Computed values

When a Ti-for-Zr substitution (Ti_Zr) in ZrO2 (space group Pca21, No. 29) (each chemical potential set to the energy per atom of the pure element) is calculated with HSE (remark: a hybrid suits this metal reservoir poorly; not checked against measurements), the defect formation energy E^f for a mid-gap Fermi level is 1.75 eV, the favored charge state for the Fermi level at the gap center is 0.00 e, the energy of formation for net charge +2 with the electron chemical potential at the VBM is -0.35 eV, the energy of formation for net charge 0 with the electron chemical potential at the VBM is 1.75 eV, the energy of formation for net charge -1 with the electron chemical potential at the VBM is 5.48 eV and the energy of formation for net charge -2 with the electron chemical potential at the VBM is 10.44 eV.
When a Li interstitial (Li_i) in GeSi3 (space group P-4m2, No. 115) (ordered structure, atoms exchanged with the bulk elements) is calculated with r2SCAN with HSE06 band edges (remark: a lower state may be missing; not checked against measurements), the defect formation energy E^f for a mid-gap Fermi level is -0.10 eV and the favored charge state for the Fermi level at the gap center is 1 e.
When Y on Te's site in alpha-TeO2 (space group P41212) (with the pure elements as reservoirs) is calculated with r2SCAN with HSE06 band edges (remark: not converged with the cell's size; not checked against measurements), the defect formation energy E^f for a mid-gap Fermi level is -7.07 eV and the favored charge state for the Fermi level at the gap center is -1 e.
We ran r2SCAN with HSE06 band edges on a P-for-Al substitution (P_Al) in InAl7N8 (space group Cm, No. 8) (atomically ordered alloy, substitution at the 2a Wyckoff site, 4 neighbouring N atoms, average site–N distance 1.91 Å, atoms exchanged with the pure elements) (remark: not checked against measurements) and found that its defect formation energy E^f for a mid-gap Fermi level is 2.96 eV and its favored charge state for the Fermi level at the gap center is 2 e.
We ran r2SCAN with HSE06 band edges on Ge on Al's site in wurtzite AlN (space group P63mc) (with the pure elements as reservoirs) (remark: not checked against measurements) and found that its defect formation energy E^f for a mid-gap Fermi level is 3.03 eV and its favored charge state for the Fermi level at the gap center is 1 e.
We ran rev-vdW-DF2 with HSE06 band edges on a Zr-for-Ta substitution (Zr_Ta) in Ta3N5 (space group Cmcm, No. 63) (4c Wyckoff site, 6 N neighbors at an average of 2.08 Å, chemical potentials referenced to the elemental phases (Δμi = 0)) (remark: not checked against measurements) and found that its defect formation energy E^f for a mid-gap Fermi level is -0.49 eV and its favored charge state for the Fermi level at the gap center is -1 e.
When a Fe interstitial (Fe_i) in zinc-blende GeSi (each chemical potential set to the energy per atom of the pure element) is calculated with r2SCAN with HSE06 band edges (remark: a lower state may be missing; not checked against measurements), the defect formation energy E^f for a mid-gap Fermi level is 1.88 eV and the favored charge state for the Fermi level at the gap center is 0.00 e.
When a Cl-for-Se substitution (Cl_Se) in As2Se3 (space group C2/m, No. 12) (4i Wyckoff site, 3 As neighbours, mean distance 2.62 Å, chemical potentials set to the elemental phases) is calculated with rev-vdW-DF2 with HSE06 band edges (remark: not checked against measurements), the defect formation energy E^f for a mid-gap Fermi level is -0.73 eV and the favored charge state for the Fermi level at the gap center is 1 e.
When a Pd interstitial (Pd_i) in β-Ga2O3 (each chemical potential set to the energy per atom of the pure element) is calculated with HSE (remark: a lower state may be missing; a hybrid suits this metal reservoir poorly; not checked against measurements), the defect formation energy E^f for a mid-gap Fermi level is 3.49 eV, the favored charge state for the Fermi level at the gap center is 1 e, the energy of formation for net charge +4 with the electron chemical potential at the VBM is -3.06 eV, the energy of formation for net charge +2 with the electron chemical potential at the VBM is -0.71 eV, the energy of formation for net charge +1 with the electron chemical potential at the VBM is 1.38 eV and the energy of formation for net charge 0 with the electron chemical potential at the VBM is 4.18 eV.
When Sr on Si's site in diamond cubic Si (space group Fd-3m) (with the pure elements as reservoirs) is calculated with HSE (remark: not converged with the cell's size; not checked against measurements), the defect formation energy E^f for a mid-gap Fermi level is 3.57 eV, the favored charge state for the Fermi level at the gap center is 0.00 e, the energy of formation for net charge +1 with the electron chemical potential at the VBM is 3.08 eV and the energy of formation for net charge 0 with the electron chemical potential at the VBM is 3.57 eV.
When a Cd-for-Al substitution (Cd_Al) in corundum (Al2O3) (each chemical potential set to the energy per atom of the pure element) is calculated with r2SCAN with HSE06 band edges (remark: not checked against measurements), the defect formation energy E^f for a mid-gap Fermi level is 6.29 eV and the favored charge state for the Fermi level at the gap center is -1 e.
We ran r2SCAN with HSE06 band edges on an Al interstitial (Al_i) in tetragonal BaTiO3 (space group P4mm, No. 99) (each chemical potential set to the energy per atom of the pure element) (remark: the perfect host is probably unstable at 0 K; a lower state may be missing; not checked against measurements) and found that its defect formation energy E^f for a mid-gap Fermi level is -2.06 eV and its favored charge state for the Fermi level at the gap center is 3 e.
When S on O's site in HfSiO4 (space group I41/amd) (with the pure elements as reservoirs) is calculated with rev-vdW-DF2 with HSE06 band edges (remark: not checked against measurements), the defect formation energy E^f for a mid-gap Fermi level is 5.72 eV and the favored charge state for the Fermi level at the gap center is 0.00 e.
When interstitial N in HfZrO4 (space group P-1) (an ordered alloy, with the pure elements as reservoirs) is calculated with r2SCAN with HSE06 band edges (remark: a lower state may be missing; not checked against measurements), the defect formation energy E^f for a mid-gap Fermi level is 4.32 eV and the favored charge state for the Fermi level at the gap center is -1 e.
We ran r2SCAN with HSE06 band edges on Ir on Ti's site in anatase TiO2 (space group I41/amd) (in the growth that favours it most, with chemical potentials relative to the elements of -0.66 eV for Ir and -7.8 eV for Ti) (remark: not checked against measurements) and found that its defect formation energy E^f for a mid-gap Fermi level is 1.19 eV.
We ran rev-vdW-DF2 with HSE06 band edges on interstitial Al in bixbyite In2O3 (space group Ia-3) (with the pure elements as reservoirs) (remark: a lower state may be missing; an unsure finite-size correction; not checked against measurements) and found that its defect formation energy E^f for a mid-gap Fermi level is -4.31 eV and its favored charge state for the Fermi level at the gap center is 3 e.